Computed values

Formula, System, Theory, Remark, Energy of the segregated solute minus that at its most stable site in bulk Ru [eV]
Cu diffusion along the coincidence interface of Ru(0001) with Ti(0001), "matched at 16:13 surface cells, rotated by 13.9°, Ti strained by 2.2% and 2.2%", r2SCAN, "this method missed its lab check; an idealized interface; metastable, as the host can rebuild around the defect", -0.61